{"compound": "TaNb₄CN₄", "space_group": "Amm2", "method": "PET-OMAD-S (machine-learned potential)", "shear modulus (Hill average) [GPa]": 182.2, "Young's modulus (Hill average) [GPa]": 453.2, "Poisson's ratio (Hill average)": 0.243, "longitudinal speed of sound in a polycrystal [km/s]": 7.496, "transverse speed of sound in a polycrystal [km/s]": 4.365, "elastic Debye temperature [K]": 652.7}
{"compound": "InAl₂As₂P", "space_group": "P3m1", "method": "PET-OMAD-S (machine-learned potential)", "formation energy [eV per atom]": -0.36}
{"compound": "RuO₂", "space_group": "P4₂/mnm", "method": "r2SCAN", "density of states within about 0.2 eV of the Fermi level [states/eV per atom]": 0.481}
{"compound": "Sc2GaIn3N6", "space_group": "Cm", "method": "PET-MAD-S 1.6+D3(BJ) (machine-learned potential)", "volume [Å³ per atom]": 11.5}
{"compound": "MgRuP₂", "space_group": "R3m", "system": "external pressure of 2 GPa", "method": "PBEsol", "density of states within about 0.2 eV of the Fermi level [states/eV per atom]": 0.841, "mean Fermi velocity [10⁵ m/s]": 3.504}
{"compound": "InGaAlP₃", "space_group": "Cm", "system": "ε_[010] = +0.5%, uniaxial", "method": "PBEsol", "hole mass (harmonic mean over directions) [m_e]": 0.240, "energy relative to the unstrained cell [meV/atom]": 0.181, "uniaxial stress, positive in tension [GPa]": 0.560}
{"compound": "NiBi₂S₂Te₂", "system": "two-dimensional crystal", "method": "PBE", "magnetic moment [μB per atom]": 0.28}
{"compound": "ordered Ge₀.₅Si₂.₅N₄", "space_group": "I4̄", "system": "(001)-plane biaxial strain: -1.5%", "method": "PBE", "strain normal to the (001) plane [%]": 1.613}
{"compound": "Sc₂PCl₃", "space_group": "P4/mmm", "method": "PET-MAD-S 1.6 (machine-learned potential)", "remark": "without LO-TO splitting", "highest zone-center phonon [cm⁻¹]": 280}
{"compound": "InGa₅P₃As₃", "space_group": "Cm", "system": "(001)-plane biaxial strain: -2.25%", "method": "GW (G0W0@PBE)", "calculated smallest direct gap [eV]": 1.426}
{"compound": "Mg₂CrAg₅C₂", "space_group": "P4/mbm", "method": "PBE", "magnetic moment [μB per atom]": 0.00}
{"compound": "Na4CdTl3", "space_group": "P-4m2", "method": "PET-OMAD-S (machine-learned potential)", "lowest optical phonon at the zone centre (negative if imaginary) [cm⁻¹]": 20.62}
{"compound": "MgZnO2", "space_group": "Pmn21", "system": "-0.8% biaxial strain in the (001) plane", "method": "PET-OMat-S (machine-learned potential)", "volume [Å³ per atom]": 12.2}
{"compound": "BiAsSe₂Te", "space_group": "R3m", "system": "keeping the BiSbSe₂Te lattice", "method": "LDA", "lowest optical phonon at the zone centre (negative if imaginary) [cm⁻¹]": 31.08}
{"compound": "GaSb", "space_group": "I4̄m2", "system": "ε_[110] = -2.25%, uniaxial", "method": "PBEsol", "lattice constant a [Å]": 5.406, "lattice constant c [Å]": 3.091, "density [g/cm³]": 7.044, "mean distance to the nearest neighbour [Å]": 2.811, "shortest distance from Sb to its first shell of neighbours [Å]": 2.811, "longest distance from Sb to its first shell of neighbours [Å]": 3.091, "observed": "unstrained GaSb (F-43m): density 5.6137 g/cm³ (single crystal, 298 K)"}
{"compound": "ordered Cd₀.₅Zn₀.₅S₀.₅Se₀.₅", "space_group": "R3m", "method": "LDA", "shear modulus (Hill average) [GPa]": 23.44, "Young's modulus (Hill average) [GPa]": 63.22, "elastic constant C11 [GPa]": 105.8, "elastic constant C12 [GPa]": 52.24, "elastic constant C13 [GPa]": 47.71}